Relaxed structures from a DFT study of these cases:
- H2 adsorbed on a full inhibitor layer of octylphosphonic acid (bound by OctPO3H2 → PC8H18O3* + ½ H2; 5.4 per nm²) on bare W(110)
- the reaction C8H18O3P* + H2 → OctPO3H2 + H* at a full inhibitor layer of octylphosphonic acid (bound by OctPO3H2 → PC8H18O3* + ½ H2; 5.4 per nm²) on bare W(110)

They can include metastable forms and reference structures, such as a clean host or a free molecule. Learned potentials proposed many of the starting structures, and made any amorphous part.

A slab (C64H144O24P8W84), relaxed in r2SCAN+rVV10 with the first 42 atoms held:
324
Lattice="12.9382 0 0 -5.9863 11.47 0 0 0 37.5" pbc="T T F"
W 3.862 0.273 6
W 11.586 0.819 6
W 6.373 1.365 6
W 1.159 1.912 6
W 8.883 2.458 6
W 3.669 3.004 6
W -1.545 3.55 6
W 6.179 4.096 6
W 0.965 4.643 6
W 8.69 5.189 6
W 3.476 5.735 6
W -1.738 6.281 6
W 5.986 6.827 6
W 0.772 7.374 6
W 8.497 7.92 6
W 3.283 8.466 6
W -1.931 9.012 6
W 5.793 9.558 6
W 0.579 10.104 6
W -4.635 10.651 6
W 3.09 11.197 6
W 0 0 8.235
W 7.724 0.546 8.235
W 2.51 1.092 8.235
W 10.235 1.639 8.235
W 5.021 2.185 8.235
W -0.193 2.731 8.235
W 7.531 3.277 8.235
W 2.317 3.823 8.235
W 10.042 4.37 8.235
W 4.828 4.916 8.235
W -0.386 5.462 8.235
W 7.338 6.008 8.235
W 2.124 6.554 8.235
W -3.09 7.101 8.235
W 4.635 7.647 8.235
W -0.579 8.193 8.235
W 7.145 8.739 8.235
W 1.931 9.285 8.235
W -3.283 9.832 8.235
W 4.441 10.378 8.235
W -0.772 10.924 8.235
W 3.855 0.265 10.481
W 11.593 0.825 10.47
W 6.366 1.359 10.474
W 1.159 1.911 10.488
W 8.882 2.458 10.462
W 3.665 2.999 10.454
W -1.544 3.552 10.453
W 6.18 4.092 10.456
W 0.967 4.644 10.459
W 8.687 5.191 10.468
W 3.473 5.749 10.473
W -1.743 6.288 10.471
W 5.983 6.82 10.462
W 0.783 7.374 10.474
W 8.491 7.922 10.467
W 3.29 8.469 10.466
W -1.938 9.009 10.48
W 5.796 9.562 10.473
W 0.57 10.094 10.461
W -4.619 10.669 10.468
W 3.092 11.191 10.46
W 7.703 0.532 12.622
W 10.223 1.66 12.61
W 2.346 3.879 12.639
W 10.058 4.356 12.641
W 4.84 4.885 12.597
W -0.38 5.466 12.602
W 7.149 8.741 12.556
W 1.931 9.282 12.626
W 12.924 0.007 12.694
W 2.487 1.115 12.701
W 5.047 2.161 12.683
W -0.179 2.741 12.693
W 7.556 3.279 12.658
W 7.329 6.017 12.699
W 2.135 6.592 12.694
W -3.102 7.063 12.684
W 4.673 7.641 12.678
W -0.575 8.19 12.669
W -3.319 9.832 12.731
W 4.433 10.383 12.686
W -0.809 10.865 12.677
O 12.808 0.016 14.799
O 5.316 2.004 14.753
O 0.072 2.835 14.792
O 7.734 3.228 14.761
O 2.372 3.956 14.797
O -2.944 6.85 14.798
O -0.694 7.956 14.842
O 1.997 9.432 14.833
O -3.622 9.6 14.829
O 4.413 10.61 14.819
O -0.707 10.952 14.839
O 7.519 0.503 14.909
O 2.271 1.445 14.87
O 9.893 1.751 14.917
O 10.106 4.196 14.914
O 4.827 4.867 14.884
O -0.631 5.495 14.88
O 7.077 5.998 14.884
O 4.928 7.431 14.869
H 9.301 0.974 15.037
H -1.08 4.634 15.059
H 3.863 4.692 15.102
H 1.829 10.402 15.073
O 2.18 6.973 15.178
P 6.023 0.764 15.287
P 1.535 2.753 15.269
P 9.128 3.13 15.333
P 5.652 6.161 15.345
P -1.53 6.77 15.316
H 5.746 8.616 15.445
P 5.736 10.768 15.564
H 2.158 0.475 15.877
P 2.042 8.26 15.915
H -1.32 10.173 15.884
O 6.233 9.326 15.973
H -0.013 8.441 16.085
P -3.38 9.863 16.283
O -1.861 9.746 16.647
O -3.849 11.286 16.692
O 0.738 8.48 16.76
H 11.579 1.224 16.887
H 4.228 8.536 16.863
C 11.434 0.166 17.123
C 5.877 0.95 17.069
C 1.412 2.852 17.056
C 8.861 2.939 17.099
C 5.508 6.247 17.135
C -1.619 6.662 17.109
H 8.671 1.867 17.226
H 0.966 3.838 17.223
H -3.974 7.746 17.207
C 3.214 8.733 17.187
H 3.105 9.823 17.228
H 4.805 0.838 17.261
H 6.105 2.004 17.258
H 7.907 3.432 17.289
H -2.583 6.184 17.299
H 4.431 6.166 17.324
H 10.377 0.041 17.384
H 0.672 2.112 17.375
H 5.784 7.278 17.381
H -1.726 7.699 17.424
H 3.504 3.282 17.453
H 0.463 6.177 17.54
C -4.136 8.784 17.504
H 7.73 8.959 17.48
H 0.441 10.476 17.84
H 7.738 0.175 17.867
H 2.987 1.659 17.889
C 2.679 2.706 17.892
H 10.892 3.067 17.869
H 6.011 4.27 17.873
H 7.345 5.429 17.906
C 6.658 0.057 18.024
H -0.683 4.922 17.991
C -0.529 6.004 17.962
H -5.551 11.309 17.975
C 9.882 3.4 18.128
C 6.268 5.316 18.073
H 9.91 4.493 18.151
C 6.345 11.198 18.276
H 6.19 10.132 18.47
H 3.036 7.074 18.584
C 2.931 8.166 18.579
H -2.44 9.039 18.815
H 1.894 8.374 18.856
C -3.528 9.132 18.866
H -3.714 10.193 19.064
C 2.414 3.164 19.321
H 2.327 4.257 19.339
H -0.432 7.665 19.302
H 4.907 8.588 19.325
H -0.773 1.576 19.373
C -0.622 6.585 19.372
C 6.304 0.424 19.459
H 9.58 1.784 19.506
C 9.483 2.876 19.502
C 5.916 5.69 19.514
H 5.228 0.255 19.6
C 12.107 0.498 19.568
H 6.458 1.503 19.603
H 1.432 2.786 19.638
H 6.042 6.775 19.618
C 3.865 8.784 19.609
H 3.748 9.875 19.574
H 8.417 3.077 19.658
H 4.847 5.498 19.678
H -1.66 6.489 19.719
H 9.113 7.263 19.922
H 11.095 0.309 19.951
H 4.452 3.028 20.022
H 1.344 6.14 20.144
C -3.997 8.337 20.077
H 7.861 8.459 20.235
H 1.194 0.365 20.269
C 3.448 2.719 20.342
H 3.47 1.622 20.384
H 7.792 5.178 20.438
C 0.296 5.989 20.429
H 0.941 10.063 20.41
H 2.158 11.333 20.433
H -1.594 3.316 20.499
H 0.147 4.904 20.49
C 1.081 11.145 20.539
C 0.188 0.115 20.63
H 6.553 3.944 20.631
C 6.721 5.029 20.625
C 10.27 3.462 20.662
H 10.116 4.55 20.698
H 7.127 10.496 20.761
C 3.633 8.303 21.032
H 3.81 7.221 21.089
H -2.145 8.702 21.081
H 2.581 8.457 21.305
C -3.214 8.833 21.289
H -3.366 9.917 21.376
C 3.149 3.281 21.724
H 3.183 4.377 21.678
H 0.178 7.705 21.72
C 0.048 6.615 21.797
H 5.578 8.881 21.751
C 6.613 0.093 21.93
H 0 1.87 21.857
H 6.487 6.711 21.93
C -0.046 0.779 21.976
H 6.707 1.183 22.02
H 10.042 1.765 21.958
C 9.868 2.848 21.996
H 2.114 3.031 21.995
C 6.363 5.622 21.985
C 4.526 9.02 22.036
H 4.34 10.1 21.97
H -0.444 11.343 22.037
H 8.788 2.973 22.137
H -1.005 6.46 22.074
H 5.297 5.451 22.184
H 11.875 0.553 22.321
H 5.119 3.016 22.548
H -3.359 7.108 22.576
C -3.526 8.192 22.63
H 1.966 0.567 22.716
H 1.992 6.254 22.655
C 4.08 2.797 22.824
H 4.02 1.704 22.909
H 8.251 5.231 22.937
C 0.938 6.088 22.914
H 8.349 8.325 22.874
C 0.942 0.337 23.043
H -1.251 3.343 23.038
H 0.813 5.001 23.004
H 1.321 9.815 22.977
H 2.456 11.155 22.989
H -5.092 10.715 23.143
C 1.389 10.907 23.07
C 10.605 3.437 23.189
H 10.405 4.517 23.246
C 7.184 5.101 23.155
H 7.029 4.021 23.273
H 4.552 7.49 23.548
C 4.332 8.562 23.475
H -1.605 8.671 23.463
C -2.662 8.792 23.734
H 3.278 8.677 23.757
H -2.839 9.875 23.776
H 3.825 4.523 24.071
H 0.723 7.834 24.142
C 3.768 3.433 24.172
H 6.255 9.24 24.155
H 0.769 2.067 24.298
C 0.64 6.746 24.256
H 7.002 6.888 24.321
C 0.688 0.978 24.398
H 10.41 1.706 24.445
H 2.727 3.216 24.438
H 4.963 10.397 24.393
C 0.875 11.334 24.439
H 6.898 0.957 24.505
C 10.221 2.786 24.511
C 6.853 5.811 24.462
H -0.405 6.55 24.526
C 5.204 9.328 24.461
H -0.184 11.06 24.525
H -0.346 0.779 24.702
H 9.141 2.894 24.662
H 5.788 5.68 24.685
H 5.734 3.175 25.038
H 2.604 6.48 25.137
H -2.703 7.113 25.071
C -2.892 8.193 25.113
H 2.681 0.642 25.178
C 4.691 2.968 25.288
H 8.753 5.45 25.431
C 1.556 6.279 25.378
H -3.949 8.301 25.39
C 1.641 0.479 25.474
H 4.605 1.892 25.451
H 1.456 5.203 25.542
H 2.712 11.024 25.546
H -0.887 3.239 25.58
C 7.688 5.335 25.641
H 1.628 9.633 25.555
C 1.661 10.725 25.591
H -4.476 10.876 25.637
C 10.973 3.37 25.698
H -2.154 4.443 25.791
H 7.508 4.28 25.859
H -0.95 8.695 25.932
C 5.047 8.852 25.898
H 5.321 7.799 25.991
H 4.47 3.47 26.232
C -2.007 8.825 26.179
H 4.012 8.954 26.233
H 1.328 6.783 26.319
H -2.195 9.899 26.255
H 1.482 0.986 26.428
H 7.466 5.904 26.547
H 10.678 2.899 26.638
H 5.677 9.423 26.583
H 1.265 11.037 26.56
H -2.177 8.386 27.163

A slab (C64H144O24P8W84), relaxed in r2SCAN+rVV10 with the first 42 atoms held:
324
Lattice="12.9382 0 0 -5.9863 11.47 0 0 0 37.5" pbc="T T F"
W 3.862 0.273 6
W 11.586 0.819 6
W 6.373 1.365 6
W 1.159 1.912 6
W 8.883 2.458 6
W 3.669 3.004 6
W -1.545 3.55 6
W 6.179 4.096 6
W 0.965 4.643 6
W 8.69 5.189 6
W 3.476 5.735 6
W -1.738 6.281 6
W 5.986 6.827 6
W 0.772 7.374 6
W 8.497 7.92 6
W 3.283 8.466 6
W -1.931 9.012 6
W 5.793 9.558 6
W 0.579 10.104 6
W -4.635 10.651 6
W 3.09 11.197 6
W 0 0 8.235
W 7.724 0.546 8.235
W 2.51 1.092 8.235
W 10.235 1.639 8.235
W 5.021 2.185 8.235
W -0.193 2.731 8.235
W 7.531 3.277 8.235
W 2.317 3.823 8.235
W 10.042 4.37 8.235
W 4.828 4.916 8.235
W -0.386 5.462 8.235
W 7.338 6.008 8.235
W 2.124 6.554 8.235
W -3.09 7.101 8.235
W 4.635 7.647 8.235
W -0.579 8.193 8.235
W 7.145 8.739 8.235
W 1.931 9.285 8.235
W -3.283 9.832 8.235
W 4.441 10.378 8.235
W -0.772 10.924 8.235
W 3.855 0.265 10.481
W 11.594 0.825 10.47
W 6.366 1.358 10.475
W 1.16 1.911 10.488
W 8.882 2.457 10.463
W 3.665 2.999 10.455
W -1.544 3.553 10.453
W 6.18 4.091 10.457
W 0.967 4.645 10.459
W 8.687 5.19 10.467
W 3.472 5.749 10.473
W -1.743 6.288 10.47
W 5.983 6.82 10.462
W 0.783 7.374 10.473
W 8.491 7.922 10.467
W 3.29 8.469 10.467
W -1.938 9.009 10.48
W 5.796 9.562 10.473
W 0.569 10.095 10.462
W -4.619 10.669 10.468
W 3.092 11.191 10.46
W 7.703 0.531 12.623
W 10.223 1.66 12.609
W 2.346 3.879 12.641
W 10.057 4.357 12.64
W 4.84 4.885 12.597
W -0.381 5.467 12.602
W 7.148 8.741 12.557
W 1.931 9.282 12.625
W 12.923 0.007 12.694
W 2.487 1.114 12.701
W 5.047 2.161 12.684
W -0.178 2.741 12.693
W 7.556 3.279 12.658
W 7.328 6.017 12.698
W 2.134 6.592 12.696
W -3.103 7.063 12.682
W 4.673 7.641 12.677
W -0.576 8.192 12.667
W -3.32 9.833 12.729
W 4.433 10.384 12.687
W -0.809 10.866 12.679
O 12.804 0.018 14.802
O 5.317 2.004 14.755
O 0.071 2.836 14.792
O 7.735 3.227 14.76
O 2.373 3.952 14.8
O -2.95 6.85 14.795
O -0.702 7.961 14.84
O 2.004 9.432 14.833
O -3.616 9.602 14.827
O 4.41 10.611 14.822
O -0.707 10.951 14.843
O 7.52 0.503 14.908
O 2.268 1.44 14.874
O 9.897 1.751 14.915
O 10.106 4.196 14.911
O 4.829 4.864 14.884
O -0.634 5.499 14.878
O 7.077 5.999 14.884
O 4.925 7.428 14.87
H 9.309 0.972 15.038
H -1.084 4.637 15.058
H 3.865 4.688 15.103
H 1.833 10.402 15.074
O 2.177 6.971 15.169
P 6.024 0.763 15.289
P 1.534 2.75 15.27
P 9.13 3.129 15.33
P 5.652 6.159 15.345
P -1.535 6.772 15.312
H 5.739 8.612 15.441
P 5.734 10.766 15.566
H 2.137 0.469 15.881
P 2.041 8.256 15.911
H -1.329 10.178 15.897
O 6.231 9.322 15.967
H -0.015 8.441 16.07
P -3.39 9.862 16.284
O 0.734 8.478 16.75
O -1.872 9.757 16.66
O -3.878 11.278 16.695
H 11.584 1.212 16.911
H 4.224 8.522 16.874
C 11.429 0.153 17.133
C 5.88 0.95 17.072
C 1.404 2.843 17.057
C 8.865 2.939 17.096
C 5.508 6.239 17.136
C -1.623 6.667 17.104
H 8.67 1.868 17.224
H 0.962 3.831 17.228
H -3.983 7.734 17.177
C 3.207 8.714 17.194
H 4.806 0.846 17.26
H 6.115 2.002 17.263
H 7.913 3.436 17.287
H -2.589 6.193 17.297
H 4.429 6.168 17.32
H 3.097 9.802 17.254
H 10.368 0.033 17.38
H 0.655 2.106 17.364
H 5.794 7.265 17.392
H -1.722 7.704 17.421
H 3.485 3.277 17.5
H 0.459 6.185 17.538
C -4.15 8.767 17.487
H 7.716 8.939 17.454
H 6.006 4.246 17.83
H 0.46 10.466 17.805
H 7.73 0.191 17.909
H 2.975 1.637 17.878
C 2.658 2.681 17.907
H 10.897 3.059 17.866
H 7.33 5.412 17.932
C 6.648 0.046 18.027
H -0.683 4.917 17.961
C -0.535 6 17.951
H -5.572 11.294 18.023
C 9.887 3.398 18.123
H 9.921 4.491 18.141
C 6.25 5.287 18.068
C 6.319 11.166 18.297
H 6.171 10.094 18.459
H 3.019 7.028 18.556
C 2.908 8.118 18.571
H 1.866 8.314 18.834
H -2.474 9.013 18.828
C -3.564 9.093 18.864
H -3.767 10.147 19.086
C 2.361 3.09 19.344
H -0.459 7.64 19.322
H 12.098 1.511 19.445
H 2.269 4.182 19.397
C -0.642 6.557 19.369
H 4.866 8.542 19.371
C 6.236 0.354 19.461
H 9.594 1.792 19.515
C 9.486 2.882 19.499
C 5.858 5.616 19.509
H 5.163 0.146 19.558
C 12.04 0.427 19.605
H 6.35 1.432 19.647
H 1.372 2.699 19.623
H 8.418 3.075 19.648
H 4.788 5.403 19.641
H 5.963 6.7 19.647
C 3.816 8.72 19.634
H 3.687 9.81 19.625
H -1.682 6.447 19.706
H 9.079 7.191 19.854
H 11.018 0.221 19.95
C -4.049 8.257 20.039
H 4.375 2.961 20.116
H 1.32 6.131 20.164
H 7.803 8.359 20.173
H 0.931 9.98 20.346
H 1.103 0.304 20.379
H 3.411 1.518 20.369
C 3.367 2.615 20.38
H 0.146 4.858 20.446
C 0.27 5.947 20.423
H -1.598 3.366 20.491
H 7.717 5.118 20.474
C 1.002 11.059 20.538
H 2.071 11.312 20.496
H 6.505 3.847 20.585
C 6.644 4.935 20.621
C 0.089 0.015 20.688
C 10.262 3.49 20.655
H 10.086 4.575 20.685
H 7.049 10.39 20.764
C 3.551 8.197 21.037
H 3.735 7.115 21.069
H -2.23 8.618 21.104
H 2.491 8.334 21.284
C -3.308 8.718 21.29
H -3.485 9.793 21.422
C 3 3.103 21.773
H 2.993 4.201 21.777
C -0.024 6.521 21.804
H 0.074 7.615 21.765
H 5.469 8.776 21.825
C 0.461 11.372 21.926
H -0.199 1.698 22
H 10.095 1.802 21.968
H 1.966 2.802 21.994
C 9.877 2.876 21.993
C 6.229 5.468 21.989
H 6.327 6.562 21.978
H 4.207 9.971 22.05
H -0.599 11.084 21.969
C -0.207 0.601 22.058
H 6.468 0.99 22.079
H 8.792 2.959 22.129
H 5.161 5.264 22.148
H -1.077 6.326 22.05
C 4.407 8.892 22.087
H 11.714 0.321 22.361
H -3.453 6.927 22.479
C -3.641 8.004 22.588
H 4.949 2.87 22.653
H 1.906 6.213 22.711
H 1.79 0.415 22.84
H 8.226 8.105 22.812
H 3.885 1.507 22.923
C 3.91 2.604 22.884
C 0.854 5.984 22.925
H 1.204 9.611 22.918
H -1.265 3.462 23.027
H 0.782 4.89 22.961
H 8.096 5.083 22.987
H 2.264 11.004 23.042
C 0.768 0.137 23.128
C 1.209 10.699 23.066
C 10.587 3.505 23.183
H 6.891 3.836 23.244
H 10.337 4.575 23.238
C 7.026 4.924 23.167
H -5.232 10.509 23.172
H 4.406 7.313 23.549
C 4.183 8.387 23.504
H -1.751 8.466 23.495
C -2.816 8.554 23.746
H 3.122 8.488 23.766
H -3.012 9.629 23.849
C 3.532 3.174 24.243
H 3.55 4.269 24.186
H 0.494 7.659 24.213
H 6.086 9.054 24.248
C 0.475 6.564 24.281
H 10.483 1.771 24.439
H 6.771 6.667 24.385
C 0.623 11.029 24.433
H 6.575 0.649 24.549
C 0.465 0.697 24.51
H 0.506 1.792 24.468
C 10.239 2.838 24.506
H 2.492 2.907 24.467
C 6.638 5.583 24.485
H -0.566 6.296 24.503
C 5.028 9.126 24.533
H 4.78 10.194 24.491
H -0.419 10.688 24.468
H 9.156 2.893 24.66
H 5.568 5.425 24.666
H 12.373 0.445 24.784
H -2.869 6.794 24.967
C -3.071 7.866 25.078
H 5.48 2.959 25.158
H 2.417 6.385 25.228
H 2.455 0.393 25.312
H -4.136 7.944 25.334
C 4.439 2.701 25.368
C 1.377 6.106 25.417
H 4.393 1.615 25.482
H 1.343 5.019 25.531
H 8.507 5.247 25.525
H 1.447 9.328 25.5
C 1.417 0.176 25.576
H -0.89 3.381 25.57
C 1.408 10.417 25.584
H 2.439 10.781 25.588
C 10.965 3.458 25.691
C 7.439 5.083 25.678
H -4.663 10.561 25.678
H 7.291 4.013 25.838
H -2.214 4.521 25.787
H 5.112 7.553 26.023
H -1.159 8.343 25.978
C 4.842 8.61 25.953
C -2.223 8.435 26.208
H 4.169 3.15 26.326
H 3.801 8.704 26.27
H 1.08 6.55 26.37
H -2.436 9.496 26.358
H 1.22 0.622 26.553
H 10.698 2.972 26.631
H 7.152 5.598 26.597
H 0.964 10.659 26.552
H 5.459 9.161 26.665
H -2.408 7.92 27.153

A slab (C56H127O21P7W84), relaxed in r2SCAN+rVV10 with the first 42 atoms held:
295
Lattice="12.9382 0 0 -5.9863 11.47 0 0 0 37.5" pbc="T T F"
W 3.862 0.273 6
W 11.586 0.819 6
W 6.373 1.365 6
W 1.159 1.912 6
W 8.883 2.458 6
W 3.669 3.004 6
W -1.545 3.55 6
W 6.179 4.096 6
W 0.965 4.643 6
W 8.69 5.189 6
W 3.476 5.735 6
W -1.738 6.281 6
W 5.986 6.827 6
W 0.772 7.374 6
W 8.497 7.92 6
W 3.283 8.466 6
W -1.931 9.012 6
W 5.793 9.558 6
W 0.579 10.104 6
W -4.635 10.651 6
W 3.09 11.197 6
W 0 0 8.235
W 7.724 0.546 8.235
W 2.51 1.092 8.235
W 10.235 1.639 8.235
W 5.021 2.185 8.235
W -0.193 2.731 8.235
W 7.531 3.277 8.235
W 2.317 3.823 8.235
W 10.042 4.37 8.235
W 4.828 4.916 8.235
W -0.386 5.462 8.235
W 7.338 6.008 8.235
W 2.124 6.554 8.235
W -3.09 7.101 8.235
W 4.635 7.647 8.235
W -0.579 8.193 8.235
W 7.145 8.739 8.235
W 1.931 9.285 8.235
W -3.283 9.832 8.235
W 4.441 10.378 8.235
W -0.772 10.924 8.235
W 3.86 0.265 10.488
W 11.587 0.828 10.479
W 6.366 1.363 10.487
W 1.156 1.915 10.496
W 8.874 2.458 10.474
W 3.661 2.987 10.457
W -1.55 3.556 10.455
W 6.161 4.077 10.455
W 0.97 4.642 10.468
W 8.683 5.191 10.469
W 3.472 5.72 10.461
W -1.742 6.289 10.469
W 5.987 6.827 10.45
W 0.783 7.367 10.469
W 8.506 7.944 10.457
W 3.292 8.461 10.463
W -1.934 9.009 10.484
W 5.808 9.58 10.462
W 0.574 10.097 10.459
W -4.621 10.668 10.472
W 3.092 11.196 10.456
W 7.706 0.536 12.632
W 10.209 1.665 12.624
W 10.045 4.362 12.644
W 4.836 4.898 12.584
W -0.378 5.462 12.597
W 7.302 6.012 12.59
W 4.68 7.612 12.597
W 7.146 8.739 12.587
W 1.95 9.277 12.599
W 2.482 1.104 12.705
W 5.044 2.18 12.718
W -0.199 2.728 12.696
W 7.535 3.309 12.701
W 2.358 3.879 12.688
W 2.163 6.577 12.729
W -3.094 7.071 12.681
W -0.559 8.186 12.665
W -3.318 9.828 12.747
W 4.434 10.382 12.679
W -0.792 10.861 12.676
W 6.935 11.46 12.71
H 6.364 7.488 13.788
O 5.324 1.977 14.79
O 0.012 2.764 14.795
O 7.726 3.296 14.804
O 2.289 3.89 14.758
O -2.903 6.873 14.804
O 2.037 9.338 14.817
O -3.481 9.658 14.839
O 4.404 10.592 14.811
O -0.678 10.927 14.845
O 6.815 11.429 14.815
O 7.542 0.492 14.881
O 2.224 1.382 14.86
O 10.115 4.22 14.913
O -0.61 5.484 14.858
O 2.096 6.85 14.928
O -0.63 7.951 14.858
O 9.817 1.777 15.042
H -1.072 4.629 15.047
H 9.124 1.067 15.095
H 1.914 10.283 15.12
H 6.288 8.665 15.158
P 6.05 0.738 15.297
P 1.483 2.695 15.262
P -1.485 6.771 15.312
P 9.118 3.196 15.39
P 5.723 10.698 15.563
P 2.129 8.07 15.784
H 2.229 0.455 15.912
H -1.217 10.118 15.939
O 6.221 9.241 15.962
H 0.13 8.362 16.182
H 4.398 7.799 16.336
P -3.264 9.858 16.309
O -1.753 9.699 16.707
O -3.708 11.279 16.746
O 0.937 8.299 16.777
H 11.512 1.091 16.928
C 3.529 8.19 16.865
H -3.925 7.699 16.95
H 3.699 9.262 16.996
C 5.995 0.86 17.09
C 1.458 2.79 17.051
C -1.556 6.628 17.102
C 11.426 0.024 17.154
C 8.815 3.179 17.166
H 3.508 3.46 17.179
H 6.16 1.919 17.318
H 8.365 2.195 17.341
H 0.937 3.727 17.27
H 8.009 3.904 17.32
H -2.528 6.168 17.3
H 7.782 8.878 17.304
H 4.957 0.651 17.366
H 0.838 1.975 17.437
H -1.638 7.658 17.444
C -4.088 8.69 17.38
H 4.398 11.318 17.45
H 0.52 6.057 17.466
H 7.975 0.163 17.635
H 3.257 1.783 17.629
C 2.833 2.784 17.714
H 0.753 10.388 17.679
H 10.844 2.873 17.888
H -0.658 4.849 17.942
C -0.465 5.925 17.915
H -5.508 11.19 17.88
C 0.941 11.439 17.905
C 9.934 3.411 18.174
H 10.194 4.47 18.188
H 3.45 6.45 18.16
C 3.351 7.538 18.24
C 6.412 11.09 18.257
H 6.275 10.032 18.5
H 2.348 7.742 18.623
C -3.62 8.783 18.834
H 5.387 7.894 18.851
H -2.53 8.731 18.896
C 2.742 3.178 19.181
C 4.374 8.114 19.21
H 4.276 9.207 19.188
H -3.893 9.763 19.235
H -0.589 1.511 19.28
H 2.495 4.243 19.254
C -0.489 6.495 19.332
H 9.012 6.707 19.332
H -0.269 7.57 19.271
C 6.719 0.213 19.394
C 12.278 0.445 19.53
H 4.873 3.344 19.479
H 6.837 1.285 19.604
H 9.381 1.897 19.599
C 9.502 2.988 19.576
H -0.31 11.445 19.638
H 1.903 2.645 19.65
H -1.516 6.424 19.716
H 7.625 7.728 19.656
C 8.721 7.694 19.717
H 8.508 3.406 19.787
H 1.412 0.232 20.009
H 11.293 0.302 19.996
H 4.189 1.811 19.987
C 4.005 2.893 19.98
H 1.491 5.994 20.015
H 2.697 11.119 20.099
H 1.514 9.819 20.159
C 0.453 5.851 20.335
C 1.644 10.897 20.326
H -1.455 3.105 20.414
H 0.289 4.766 20.363
C 0.446 0.082 20.509
C 10.466 3.421 20.671
H 10.496 4.517 20.716
H 4.461 6.588 20.738
C 4.225 7.657 20.652
H 7.337 10.479 20.734
H 3.178 7.769 20.965
C -3.775 7.828 21.169
H -2.678 7.835 21.212
H 6.159 8.39 21.242
C 3.918 3.405 21.411
H 3.837 4.499 21.4
H 4.853 9.526 21.493
H 0.513 1.937 21.595
C 5.119 8.465 21.584
H -4.093 8.807 21.552
H 8.928 5.752 21.7
C 0.272 6.427 21.734
H 0.4 7.519 21.695
C 0.447 0.862 21.812
H 6.035 3.27 21.805
C 1.348 11.243 21.78
H 7.448 0.857 21.914
H 2.986 3.046 21.866
H 10.144 1.763 21.999
C 10.106 2.861 22.041
H 0.29 11.028 21.984
H -0.764 6.258 22.058
H 7.533 6.743 22.069
C 8.631 6.736 22.086
H 2.55 0.616 22.185
H 12.433 0.713 22.339
C 5.089 2.991 22.29
H 9.063 3.114 22.28
H 5.107 1.896 22.374
H 2.259 6.043 22.468
H 3.263 10.761 22.645
C 1.602 0.46 22.72
H 2.104 9.442 22.693
H 1.118 4.755 22.795
C 1.223 5.848 22.771
C 2.203 10.529 22.815
H -0.874 3.217 22.858
H -4.443 10.853 22.923
C 5.048 8.054 23.046
H 5.348 7.002 23.145
C 11.018 3.359 23.154
H -2.051 4.442 23.275
H 4.01 8.108 23.398
C 9.111 6.88 23.524
H 6.956 8.898 23.535
H 5.139 4.695 23.596
H -2.73 6.824 23.551
C 5.039 3.606 23.683
H 1.693 2.292 23.838
H -4.082 7.88 23.897
C 5.935 8.917 23.934
H 5.606 9.961 23.861
C 1.639 1.215 24.04
H 4.048 3.431 24.12
H 8.833 4.837 24.114
H 1.059 7.503 24.131
H 7.106 3.177 24.172
C 0.994 6.408 24.169
C 1.822 10.924 24.237
H 7.905 0.541 24.337
H 3.758 0.947 24.399
H 10.965 1.59 24.367
H 7.434 5.848 24.38
H 0.761 10.698 24.397
C 10.784 2.665 24.489
C 8.528 5.83 24.458
H -0.031 6.178 24.485
H 0.695 1.052 24.573
C 6.112 3.056 24.611
H 5.961 1.989 24.79
H 9.728 2.761 24.773
C 2.809 0.796 24.92
H 3.011 6.114 24.906
C 1.984 5.869 25.191
H 2.581 9.151 25.232
H 3.718 10.499 25.194
H -3.245 11.207 25.179
H -0.214 3.133 25.332
H 1.916 4.78 25.263
C 2.662 10.239 25.304
C 5.942 8.473 25.39
H 6.291 7.441 25.48
C -1.27 3.218 25.598
H 6.112 3.561 25.58
H 2.845 1.368 25.849
H -1.479 4.276 25.77
H 4.938 8.516 25.819
C 8.947 6.026 25.907
H -2.903 6.042 25.999
H 6.594 9.1 26.001
H 1.804 6.28 26.186
H 8.574 6.977 26.296
H 2.352 10.53 26.31
H 11.516 2.691 26.542
H 8.57 5.229 26.55
